Calculated properties

With rSCAN, we obtain for orthorhombic nickel monogermanide (remark: doubtful: it includes the strain energy of another functional's geometry) an enthalpy of formation of -0.26 eV atom⁻¹.